Al5 Ir1 Sc1 [#123] | DFT (r2SCAN) (remark: metallic, and in good metals electrons carry most of the heat) | B/G: 1.54 | longitudinal wave velocity: 6.41 km s⁻¹ | transverse sound velocity: 3.78 km s⁻¹ | Debye sound velocity v$_D$: 4.19 km s⁻¹ | Debye temperature (Θ$_D$): 485 K | glass limit of κ$_{lat}$: 1.2 W/(m·K)
C6 Mo1 Ti5 [#12] | DFT (r2SCAN) (remark: metallic, and in good metals electrons carry most of the heat) | B/G: 1.36 | longitudinal wave velocity: 9.99 km s⁻¹ | transverse sound velocity: 6.09 km s⁻¹ | Debye sound velocity v$_D$: 6.73 km s⁻¹ | Debye temperature (Θ$_D$): 926 K | glass limit of κ$_{lat}$: 2.6 W/(m·K)
In1 Sn1 Y2 [#11] | DFT (r2SCAN) (remark: metallic, and in good metals electrons carry most of the heat) | B/G: 1.65 | longitudinal wave velocity: 4.43 km s⁻¹ | transverse sound velocity: 2.56 km s⁻¹ | Debye sound velocity v$_D$: 2.84 km s⁻¹ | Debye temperature (Θ$_D$): 279 K | glass limit of κ$_{lat}$: 0.58 W/(m·K)
Cr1 Fe1 Mg14 O16 [#47] | r²SCAN+U | B/G: 1.42 | longitudinal wave velocity: 9.16 km s⁻¹ | transverse sound velocity: 5.52 km s⁻¹ | Debye sound velocity v$_D$: 6.11 km s⁻¹ | Debye temperature (Θ$_D$): 860 K | glass limit of κ$_{lat}$: 2.5 W/(m·K)